First-principles data

## PaOF3 (Cc)
HSE06 results
calculated bandgap energy: 5.04 eV

## CaPbF4 (I4_1/amd, #141)
HSE06 with spin-orbit coupling results
calculated bandgap energy: 5.68 eV

## PaSe2Cl (P2_1/m, #11)
optB86b-vdW results
calculated bandgap energy: 0.32 eV

## B7PO12 (P1, #1)
PBE results
calculated bandgap energy: 5.00 eV

## NpRh2Si2 (I4/mmm, #139)
PBE results
calculated bandgap energy: 0.00 eV

## NaBiO2 (C2/c)
r2SCANh results
calculated bandgap energy: 2.14 eV

## YRhB (P-6m2, #187)
r2SCAN results
calculated bandgap energy: 0.00 eV

## lithium aluminum disulfide (P2_12_12_1, #19)
HSE06 results
calculated bandgap energy: 4.91 eV